Computed values

GaZnPO (space group Pca2_1) by PBEsol -> energy of formation -0.86 eV/atom
strontium tungsten oxide SrWO4 (space group P2/c) by PBEsol -> energy of formation -2.67 eV/atom; vs lab value: SrWO4 (I41/a): formation enthalpy = -398.3 kcal/mol (298 K)
Nb-Au compound NbAu2 (space group P6/mmm) by RPA@r2SCAN -> energy of formation -0.16 eV/atom
titanium vanadium tantalum sulfide TiVTaS6 (space group P3m1) by r2SCAN+D3(BJ) -> energy of formation -1.31 eV/atom
Hf-Ir-Cu compound Hf3Ir2Cu (space group P4/mmm) by MS-PBEl -> energy of formation -0.68 eV/atom
AcRhH6 (space group R-3m) by r2SCAN -> energy of formation -0.57 eV/atom
Mg-In compound MgIn2 (space group P-62m) by rev-vdW-DF2 (remark: doubtful: it includes the strain energy of another functional's geometry) -> energy of formation 0.00 eV/atom
Ti-Nb compound TiNb3 (space group Fm-3m) by RPA@r2SCAN -> energy of formation 0.04 eV/atom
ZnLi2GeSe4 (space group I-42m) by HSE06 -> energy of formation -0.88 eV/atom
tin platinum germanide SnPtGe (space group F-43m) by RPA@r2SCAN -> energy of formation -0.31 eV/atom
Mo-Ni compound MoNi3 (space group Pm-3n) by rSCAN -> energy of formation -0.01 eV/atom
AlPO4 (space group Cmcm) by PBEsol -> energy of formation -2.66 eV/atom; vs lab value: AlPO4 (berlinite, P3121): formation enthalpy = -1692 kJ/mol (298 K)
indium titanium aluminum antimonide In3TiAl2Sb6 (space group Pmm2) by optB88-vdW (remark: doubtful: it includes the strain energy of another functional's geometry) -> energy of formation -0.06 eV/atom
Zr4B2SnGe (space group P-6m2) by PBEsol -> energy of formation -0.64 eV/atom
cesium yttrium thallium telluride CsY2TlTe4 (space group P-6m2) by HSE06 -> energy of formation -1.44 eV/atom
V4C2SSe (space group P-6m2) by LDA -> energy of formation -0.78 eV/atom
sodium strontium lanthanum telluride NaSr2LaTe4 (space group P2/m) by MS0 -> energy of formation -1.67 eV/atom
Ag2CuIn (space group Imm2) by WC (remark: doubtful: it includes the strain energy of another functional's geometry) -> energy of formation 0.02 eV/atom
Ta3In (space group Cmmm) by HSE06 (remark: doubtful: it includes the strain energy of another functional's geometry) -> energy of formation 0.03 eV/atom
cesium lead bismuth iodide CsPbBiI6 (space group P312) by LDA (remark: doubtful: it relaxed to a cell whose proportions differ from the given one's by over 8%) -> energy of formation -1.07 eV/atom
Sc-Pt-Al compound ScPt2Al3 (space group P6/mmm) by PET-OMAD-S (machine-learned potential) -> energy of formation -0.90 eV/atom
Cd6SeTe5 (space group P-4m2) by PET-OMat-S (machine-learned potential) -> energy of formation -0.48 eV/atom
platinum palladium silicide PtPdSi (space group F-43m) by r2SCAN -> energy of formation -0.72 eV/atom
Cd3S2Se (space group Imm2) by PBEsol -> energy of formation -0.62 eV/atom